| Formula | Symmetry | System | Functional | Remark | Result | experiment |
|---|---|---|---|---|---|---|
| HfAuAl | F-43m | - | r2SCAN | without LO-TO splitting | maximum zone-center phonon frequency (no LO-TO splitting) 261 cm⁻¹ | - |
| Ra3SrS4 | Cmmm | - | r2SCAN | without LO-TO splitting | maximum zone-center phonon frequency (no LO-TO splitting) 239 cm⁻¹ | - |
| rock-salt CdSe | - | +1.2% biaxial strain in the (110) plane | HSE06 | doubtful | calculated band gap 0.5 eV | unstrained CdSe (P63mc): band gap = 1.7 eV (bulk) |
| ordered Ba0.5Ca0.5BiO2I | No. 38 | +2% biaxial strain in the (001) plane | PBEsol | - | static dielectric constant κ 18 | - |